Simulation summary

Calculations on Ga$_{5}$NPAs$_{3}$ in Cm, No. 8 with LDA yield a formation energy of -0.3 eV/atom.
With HSE, we obtain for TlMgO$_{6}$I in P312, No. 149 a calculated band gap of 2.0 eV.
With PET-OMat-S (machine-learned potential), we obtain for Ga$_{2}$InZn$_{3}$Pd$_{3}$Rh$_{3}$ in Cmm2, No. 35 a bulk modulus of 148 GPa.
Calculations on La$_{4}$S$_{4}$TeSe in C2/m, No. 12 with AM05 yield a volume of 34 Å³/atom.
Calculations on InAg$_{2}$O$_{4}$ in I4$_{1}$/a, No. 88 with optB88-vdW yield a density of states within about 0.4 eV of the Fermi level of 0.475 states/eV per atom.
With GGA-PBEsol, we obtain for Pr$_{2}$CaS$_{3}$ in P$\bar{3}$m1, No. 164 (on the lattice of CaLu2S3) a mean distance to the nearest neighbour of 2.687 Å and a mean distance from the Pr site to its 6 nearest neighbours of 2.719 Å.
With HLE16, we obtain for Ga$_{4}$As$_{3}$Bi in P$\bar{4}$3m, No. 215 a calculated band gap of 0.0 eV.
Calculations on CrIr3 in Pm-3m (+3% uniaxial strain along [111]) with GGA-PBEsol (remark: without LO-TO splitting) yield a highest zone-center phonon of 198 cm-1.
Calculations on Au$_{2}$TiHf in P4mm, No. 99 with MACE-MPA-0 (machine-learned potential) (remark: without LO-TO splitting) yield a highest zone-center phonon of 248 cm-1.
Calculations on delafossite PdRhO$_{2}$ with HSE yield a lowest optical phonon at the zone centre (negative if imaginary) of 154.1 cm⁻¹.
With r²SCAN, we obtain for WYN$_{3}$ in R3c, No. 161 (-3% uniaxial strain along [11-20]) a mean transverse strain of 1.372 %.
With rSCAN, we obtain for LaTiTaO6 in P-31c (-0.5% biaxial strain in the (0001) plane) a calculated band gap of 4.0 eV.
Calculations on SrBaNaO$_{6}$I in R3, No. 146 with r²SCAN yield an electron effective mass of 0.59 m_e.
Measurements on SiO2 (amorphous, fused silica (transparent)) find a thermal conductivity of 1.38 W/(m K). Measurements on SiO2 (hexagonal) find a thermal conductivity of 13 W/(m K) (along c, 298 K). Measurements on SiO2 (α) find a thermal conductivity of 6.8 W/(m K) (in the basal plane, 300 K). Calculations on beta-cristobalite SiO$_{2}$ in I$\bar{4}$2d, No. 122 with PET-OMAD-S (machine-learned potential) yield a mean lattice thermal conductivity at 300 K of 8.376 W/(m K), a lattice thermal conductivity across the c axis at 300 K of 8.606 W/(m K), a lattice thermal conductivity along the c axis at 300 K of 7.916 W/(m K) and a mean lattice thermal conductivity at 300 K with a single isotope of each element of 8.388 W/(m K).
With PBEsol0, we obtain for alpha-Ge$_{3}$N$_{4}$ (-1.2% uniaxial strain along [11-20]) a calculated smallest direct gap of 4.660 eV.
With TASK, we obtain for Sn$_{3}$Se$_{2}$Te in C2/c, No. 15 (remark: doubtful: the gap is so narrow that the bands may be inverted) an electron effective mass of 0.11 m_e.